DFT results

crystal & system & functional & remark & reaction threshold energy from thermochemistry at 0 K [eV] \\
\hline
the gas-phase dissociative electron attachment e⁻ + YCl2(SMe) → YCl(SMe)⁻ + Cl & - & B2GP-PLYP-D3(BJ)//ωB97X-D3(BJ) & not checked against measurements & 3.99 \\
I⁻ production by DEA to gas-phase SnI2 with SnI as the neutral fragment & - & r2SCAN-D4//ωB97X-D3(BJ) & not checked against measurements & -0.34 \\
gas-phase dissociative electron attachment e⁻ + Nb(NtBu)F → Nb(NtBu) + F⁻ & - & B2GP-PLYP-D3(BJ)//ωB97X-D3(BJ) & not checked against measurements & 2.68 \\
electron ionization of gaseous MgBr with loss of a neutral bromine atom to leave Mg⁺ + 2e⁻ & - & B2GP-PLYP-D3(BJ)//ωB97X-D3(BJ) & not checked against measurements & 10.21 \\
gas-phase dissociative electron attachment e⁻ + Ge(OH)(hfac) → Ge(hfac) + OH⁻ & hfac: hexafluoroacetylacetonato & r2SCAN-D4//ωB97X-D3(BJ) & not checked against measurements & 2.10 \\
gas-phase dissociative ionization e⁻ + EtSH → CH3CH2S⁺ (rearranged) + H + 2 e⁻ & parent molecule: ethanethiol & ωB97M-V//ωB97X-D3(BJ) & not checked against measurements & 10.80 \\
the gas-phase dissociative ionization e⁻ + MoO2Et → MoO2 + C2H5⁺ + 2 e⁻ & - & B2GP-PLYP-D3(BJ)//ωB97X-D3(BJ) & not checked against measurements & 11.22 \\
gas-phase dissociative electron attachment e⁻ + MePO3H2 → CH3PO2OH + H⁻ & parent molecule: methylphosphonic acid & B2GP-PLYP-D3(BJ)//ωB97X-D3(BJ) & not checked against measurements & 4.28 \\